crystal & case & method & remark & ²H C_Q [MHz] & η$_Q$ \\
\hline
amorphous InGaZnO4 & H atom (neighbours Ga at 1.60 Å (which has 4 O); nearest O at 2.39 and 2.43 Å) at interstitial H (charge -1; as H on metal; nearest metals Ga at 1.6 Å, Ga at 2.6 Å, In at 2.7 Å, Zn at 2.9 Å and Ga at 3.0 Å) & r2SCAN & such values missed their lab check, which had only other elements; a learned potential made the glass; usually not the lowest form at this charge & 0.066 & 0.11 \\